Simulation summary

Q: What does DFT-PBEsol give for random substitution of rhodium by magnesium in Rh in Fm-3m (5.8 per 100 lattice sites)?
A: The shortest Mg–Mg distance is 2.76 angstrom, the d_min(Mg–Rh) is 2.63 angstrom and the shortest Rh–Rh distance is 2.61 angstrom.

Task: estimate the DFT-r2SCAN result for N on O's site near the interface of amorphous HfO2 on amorphous In3GaZn2O8 (6.4 Å into the amorphous In3GaZn2O8 from interface 1, at a site bonded to 1 Ga + 2 In + 1 Zn) (remark: one site in one model; a metastable level in HSE06; the glass itself may hold the carrier; includes a wider rearrangement of the stack; the same calculation in HSE06 missed its lab check).
Answer: thermodynamic transition level ε(+3/+2) relative to the valence band maximum of amorphous In3GaZn2O8 0.34 eV, thermodynamic transition level ε(+2/0) relative to the valence band maximum of amorphous In3GaZn2O8 0.89 eV and thermodynamic transition level ε(+1/0) relative to the valence band maximum of amorphous In3GaZn2O8 0.35 eV